Simulation summary

Within scalar-relativistic ωB97M-V, an isolated system of one neutral lanthanum atom and one neutral gold atom (lowest-energy electronic solution found, head-on encounter, energy as E_CM) (remark: not checked against measurements) is found to have an apsis of the collision at 1 eV of 2.047 Å, an apsis of the collision at 3 eV of 1.949 Å, an apsis of the collision at 10 eV of 1.758 Å, an apsis of the collision at 30 eV of 1.531 Å, an apsis of the collision at 100 eV of 1.266 Å and an apsis of the collision at 300 eV of 1.029 Å.
Within scalar-relativistic ωB97M-V, an isolated system of one neutral iodine atom and one neutral iridium atom (lowest-energy electronic solution found, head-on encounter, energy as E_CM) (remark: not checked against measurements) is found to have an apsis of the collision at 300 eV of 1.019 Å, an apsis of the collision at 1000 eV of 0.764 Å and an apsis of the collision at 3000 eV of 0.563 Å.
an isolated system of one neutral oxygen atom and one neutral thallium atom (lowest-energy electronic solution found, head-on encounter, energy as E_CM) was studied in scalar-relativistic MP2 (remark: not checked against measurements; lacks spin-orbit coupling, which matters here), where its apsis of the collision at 1 eV equals 1.531 Å, its apsis of the collision at 3 eV equals 1.471 Å, its apsis of the collision at 10 eV equals 1.346 Å, its apsis of the collision at 30 eV equals 1.173 Å, its apsis of the collision at 100 eV equals 0.938 Å and its apsis of the collision at 300 eV equals 0.716 Å.
an isolated pair of neutral Co and Y atoms (lowest electronic state found, head-on collision, by centre-of-mass energy) was studied in scalar-relativistic MP2 (remark: not checked against measurements), where its apsis of the collision at 100 eV equals 0.991 Å, its apsis of the collision at 300 eV equals 0.795 Å, its apsis of the collision at 1000 eV equals 0.592 Å and its apsis of the collision at 3000 eV equals 0.4112 Å.